ordered Ba0.5Sr0.5CuO2 (No. 123), (102) surface | r²SCAN | ionization energy 4.33 eV